DFT results

Formula & Symmetry & System & Theory & Remark & Average distance between the defect Al atom and 3 neighboring C atoms [Å] & net spin magnetic moment [μB] \\
\hline
4H-carborundum & P6$_{3}$mc & nearest-neighbor $\mathrm{V_{C}}$–$\mathrm{Al_{Si}}$ pair, 4H polytype, charge -1, Cs symmetry & r²SCAN & the ground state's spin is unsure & 1.995 & 0 \\